First-principles data

Crystal	Symmetry	Functional	VB1–VB2 splitting [eV]
strontium stannate	P4/mbm, No. 127	DFT-r2SCAN	0.00
BiTe₂Br₄	P1̄, No. 2	r²SCAN+rVV10	0.01
C₂₄H₂₂Cu₂I₂N₄	P1̄, No. 2	r²SCAN+rVV10	0.68
sodium diuranate	C2/m, No. 12	DFT-r2SCAN	0.21
NbLaBa₂O₆	I4/m, No. 87	DFT-r2SCAN	0.05
scheelite thulium vanadate	-	DFT-r2SCAN	0.00
KHfS2F	P21/m	DFT-r2SCAN	0.09
tin tungstate	P2₁3, No. 198	DFT-r2SCAN	0.00
SrBaNH	R3m, No. 160	DFT-r2SCAN	0.02
HfCaGeO₅	C2/c, No. 15	DFT-r2SCAN	0.06
ReFr₅O₆	C2/m, No. 12	DFT-r2SCAN	0.01
ordered In₀.₅Al₀.₅S	C2/m, No. 12	r²SCAN+rVV10	1.03
Cs2CeSnS4	P2/m	r²SCAN+rVV10	1.37
H₃B₃O₆	Pnma, No. 62	r²SCAN+rVV10	0.00
Cs2TlInI4	P2/m	r²SCAN+rVV10	0.53
KZrHP₂O₈	P2/c, No. 13	DFT-r2SCAN	0.00